With ωB97M-V/SMD//B3LYP-D4, we obtain for the reaction SiF3-Si(OH)3 + H2O (Si-Si cleavage, aqueous, Si cluster model) (pure water, 3 explicit water molecules added, via the associative pathway) (remark: this method missed its lab check) a relative electronic energy of the pre-reactive complex (separated reactants set to zero) of -45.0 kJ mol⁻¹, an electronic energy ΔE of transition state 1 (2 hydrogen transfers and Si–O bond formation) referenced to the free reactants of -6.8 kJ mol⁻¹, an electronic energy of INT (adduct) relative to infinitely separated reactants of -55.4 kJ mol⁻¹, an electronic energy of transition state 2 with respect to the isolated reactants, Si-Si cleavage and H transfer of 33.4 kJ mol⁻¹ and an electronic energy of the product complex relative to the isolated reactants of -182.8 kJ mol⁻¹. With HSE06, we obtain for the S(O)-V(O) associate in anatase titanium(IV) oxide (most stable configuration on the diffusion path) (remark: a rival form or path lies close; not checked against measurements) a lowest principal value of the defect elastic dipole, q = +2, Fermi energy at the valence-band maximum (expansion positive) of 12.9 eV, an elastic dipole P_mid (intermediate eigenvalue, positive for outward expansion of the crystal), charge +2, E_F = VBM of 17.3 eV and a largest elastic dipole eigenvalue at charge +2, Fermi energy at the valence-band maximum (positive if the lattice expands) of 21.6 eV. Calculations on the reaction H* + H* → H2(g) (recombinative desorption) at two top atoms that face each other across a trough (Ge-H and Sn-H) on H-covered Ge(110) (1.36 nm² cell) with RPBE//r2SCAN+rVV10 (remark: r2SCAN+rVV10 missed its lab check on barriers) yield an activation energy of 0.97 eV, a barrier for the back reaction of the adsorbed products of 0.20 eV and an overall reaction barrier, maximum energy rise from any state to a subsequent state, including product desorption of 0.97 eV. Calculations on a single Zn atom adsorbed at an A-type, square-microfaceted step of Re(0001) with transition-state theory on RPBE with r2SCAN+rVV10's prefactor (remark: the same calculation in r2SCAN+rVV10 missed its lab check on barriers; the prefactor is assumed, and may be tenfold off) yield a per-path rate constant for interlayer exchange down the step at 25 °C of 0.0047 s⁻¹, a per-path rate constant for interlayer exchange down the step at 100 °C of 4.1 s⁻¹, a per-path rate constant for interlayer exchange down the step at 250 °C of 9200 s⁻¹ and a per-path rate constant for interlayer exchange down the step at 400 °C of 670000 s⁻¹. Calculations on an F atom (bonded to Mo; F-Mo 1.82 Å; one of 4 alike) of intact adsorbed MoF6 on fluorinated monoclinic HfO2(-111), with 18.3 F per nm² (coverage 0.76 per nm²) with PBEsol ΔSCF on r2SCAN+rVV10 geometries (remark: not checked against measurements; the surface is metastable, as it has a lower form; a bond of the surface opens; less sure, as electrons probably drifted into a level that the hole pulls down) yield a F 1s BE shift (reference: F attached to Mo in MoF6 vapor) of -0.14 eV. With r2SCAN on r2SCAN+rVV10 geometries, we obtain for a free-standing (110) film of 6 cation layers cut from rutile (P42/mnm) TiO2 (2×1 cell, bare, doped with 2 La for Ti and 1 O vacancy per 38 Å² cell, dopants in the second cation layer) (remark: the same calculation in r2SCAN+rVV10 missed its lab check) an E_seg vs. slab center (negative favors segregation) of -0.092 eV per La. Calculations on the reaction SiCl3OCH(CH3)2* → CH3CH(CH3)O* + SiCl3* on Si/Ti-terminated C54-TiSi2(131) (axes a < b < c) with rev-vdW-DF2 (remark: this method missed its lab check; the path may rise further; a lower path, on which other bonds change too, may exist; only an estimate, as no saddle converged; further bonds break past the saddle) yield a forward barrier E_a,fwd, referenced to the adsorbed reactant of 0.86 eV and a transition-state energy relative to the gas-phase reactant of -0.33 eV. With HSE06 at r2SCAN's lattice, we obtain for the C(i) defect in 3C-carborundum in F-43m (3C polytype, charge 0, D2d symmetry, local vibrational mode: the 2nd highest of 2, 2-fold degenerate) (remark: the ground state's spin is unsure) an ω_harm of 1039 cm-1. Calculations on gaseous Ge(dmae)2 (name: bis(2-dimethylaminoethoxo)germanium) with binary-encounter-Bethe (BEB) theory on Hartree-Fock orbitals with an ωB97M-V threshold (remark: not checked against measurements) yield an electron-impact TICS at 50 eV of 29.2 Å², an electron-impact TICS at 70 eV of 31.4 Å², an electron-impact TICS at 100 eV of 30.9 Å², an electron-impact TICS at 200 eV of 24.9 Å², an electron-impact TICS at 500 eV of 14.7 Å² and an electron-impact TICS at 1000 eV of 8.96 Å². With r2SCAN ΔSCF on r2SCAN+rVV10 geometries, we obtain for a Cl atom (in C6H18ClInSbSi2; bonded to In; accepting an H bond from O) of the adsorbed product of the step O-InCl2* + Sb(SiMe3)3 → O-InCl(Sb(SiMe3)2)* + SiMe3Cl (earlier: InCl3 monomer binds at O-H and loses Cl as HCl) on (101) face of alpha-cristobalite SiO2 carrying 4.9 hydroxyls per square nanometre as single silanols (surface coverage 0.61 nm⁻²) (remark: not checked against measurements; the product may have lower forms; less sure, as electrons probably drifted into a level that the hole pulls down) a Cl 2p3/2 BE shift (reference: Cl attached to In in InCl3 vapor) of -1.53 eV and a final-state contribution to the Cl 2p3/2 core-level shift relative to Cl bonded to In in gas-phase InCl3 of -0.91 eV. With r2SCAN, we obtain for N at the coincidence interface of Cu(111) with Ti-terminated TiN(111) (substituting for Cu on the interface plane, one solute atom per 0.66 nm², matched at 4:3 surface cells, rotated by 30°, TiN strained by -2.4% and -2.4%) (remark: not checked against measurements; an idealized interface, with no sites tried inside the TiN) a segregation energy relative to an interstitial site in bulk Cu (negative = favorable segregation) of -1.60 eV. Calculations on the Ti(i)-V(Co) associate in cubic CoSi2 (cobalt disilicide) in Fm-3m (in a hole beside the vacant site) with r2SCAN (remark: probably only metastable against splitting into two defects) yield a defect relaxation volume (192-site supercell) of 9.9 Å3, a nearest defect atom–Si distance of 2.46 Å, a separation between the Ti defect and the vacancy center of 2.69 Å and a QTAIM charge of the Ti defect atom of 1.23 e. Calculations on a surface Pd atom (bonded to H and 9 Pd; level with the adsorbate-free surface's top heavy atom; one of 6 alike) beside reacted GeH4 (split into GeH (on Pd) and 3 × H (on Pd)) on pristine palladium (111) substrate (surface coverage 0.95 nm⁻²) with r2SCAN+rVV10 (remark: other products may be lower) yield a palladium–hydrogen bond length of 1.79 Å, a shortest Pd–Pd bond length of 2.69 Å and an upper end of the Pd–Pd bond-length range of 2.81 Å. With LAK on r2SCAN geometries, we obtain for P-site-doped GaP (F-43m) with 3.9×10²⁰ S atoms per cm³ (1.56% of that sublattice) (periodic neutral impurities, r2SCAN lattice of the undoped host, spin-orbit coupling neglected) (remark: the same calculation in HSE06 missed its lab check; the sampled k-points may miss some valleys) a Fermi level relative to the valence band maximum of 2.372 eV, an optical effective mass of electrons m*_opt of 0.402 m_0 and a bare free-carrier plasmon energy of 1.15 eV. Calculations on a CuInP2S6-type monolayer of CuBiP2S6 in its polar form (the polar form is taken with its dipole pointing up, doped by two symmetric gates, carriers at 300 K, atoms held fixed, steps are vacuum above minus below, each extrapolated to the plane midway between the outermost atoms) with LDA (remark: not checked against measurements) yield a potential step at a p-type carrier density of 10×10¹³ cm⁻² of 281.2 mV, a potential step at a p-type carrier density of 3×10¹³ cm⁻² of 273.1 mV, a potential step at a p-type carrier density of 1×10¹³ cm⁻² of 269.4 mV, an electrostatic potential step without doping of 267.1 mV, a step in electrostatic potential with 1×10¹³ excess electrons per cm² of 271.2 mV and a step in electrostatic potential with 3×10¹³ excess electrons per cm² of 278.7 mV. Calculations on ZnBr2 in the solid state (framework structure (I41/acd), 16 formula units in the primitive cell) with rev-vdW-DF2 yield a density ρ of 4.280 g/cm³, a lattice constant a of 11.268 Å, a lattice constant c of 22.019 Å and a lowest Γ-point optical phonon wavenumber of 31 cm-1.